Sr2RhNi3Sb4 (P-4m2), neutral Ni vacancy (5-fold site), 30-atom cell by DFT (PBEsol) => average DOS within approximately ±0.4 eV of the Fermi level 0.623 states/eV per atom